Computed values

Crystal & Space group & System & Theory & Remark & Result \\
\hline
Hg2Zn3Se5 & Cm & Fe substituting for Zn (site 1 of 3), 1 in 9 & LDA & doubtful: the moment doesn't fit the electron count, so bands are partly filled on this k-mesh & net spin moment of the cell 4.222 μB; largest spin moment on one atom 3.515 μB \\
ZnReF6(11-20) surface & R-3 & 10.3-Å-thick slab & r2SCAN & - & mean distance to the nearest neighbour 1.936 Å; distance between the film's outermost nuclei 9.451 Å; shortest distance between two atoms 1.896 Å \\
W3Pt & Pm-3n & - & PET-OMAD-S (machine-learned potential) & - & formation energy 0.0 eV/atom \\
LaYAl2O6 & Imm2 & - & r2SCAN & doubtful & hole mass (harmonic mean over directions) 1.065 m_e \\